AlIr (Pm-3m, #221), Ni_{Al} by RPBE (remark: it's magnetic in only some functionals) => local magnetic moment of the Ni defect atom along the cell's 0.00 μB